TiVAlN (P-6m2, No. 187), same cell size and shape as TiTaAlN | r²SCAN | mean nearest-neighbour distance: 2.274 Å | avg. NN distance at the V site (3 neighbors): 2.055 Å
Cd2GaPN4 (Pmn21, No. 31), same cell size and shape as Cd2InPN4 | r²SCAN | mean nearest-neighbour distance: 1.872 Å | avg. NN distance at the Ga site (4 neighbors): 2.030 Å